DFT results

TaHfLuO6 [Pna21, no. 33] | r²SCAN | calculated band gap 4.60 eV
Li8Sb2Se [I4/mmm, no. 139] | the learned potential PET-MAD, at its own relaxed structure and not DFT's | volume in a learned potential, at its own relaxed structure 17.69 Å³ per atom | formation energy in a learned potential, at its own relaxed structures -0.899 eV per atom | energy above rivals in a learned potential, at its own relaxed structures 31 meV per atom
TiCr2La2BaO9 [P-3m1, no. 164], u: 5.8, double counting: following, kelvin: 600 | PBEsol+DMFT at 600 K with U = 5.8 eV | magnetic ions' share of the states at the poorer edge of the gap by DMFT, taken as 0 if there is no gap or a wide band sets it 45 %
Ba2PdTeO6 [Fm-3m] | r²SCAN | volume 14.2 Å³/atom
CsHSe [R3m] | HSE06 | calculated band gap 3.71 eV
rhombohedral CsGeBr3 [R3m] | rev-vdW-DF2 | density 4.24 g/cm³ | energy above competing phases -18 meV/atom
Sb2Po3 [R-3m] | r²SCAN+D4 | density 8.28 g/cm³ | energy above competing phases -8 meV/atom | states at Fermi level 0.01 per eV per atom
ReLaO2N [Pnma, no. 62] | r²SCAN | net moment 0.00 μB/atom